Calculated properties

Calculations on Ga3Ge3Tc2 (P2_1/c) with DFT-PBEsol yield a magnetic moment of 0.00 Bohr magnetons per atom.
With DFT-r2SCAN, we obtain for orthorhombic lanthanum rhodate a magnetic moment of 0.00 Bohr magnetons per atom.
Calculations on TaF5 (C2/m) with DFT-HSE06 yield a magnetic moment of 0.00 Bohr magnetons per atom.
Calculations on ClNaOPb (P4/nmm) with r2SCAN+rVV10 yield a magnetic moment of 0.00 Bohr magnetons per atom.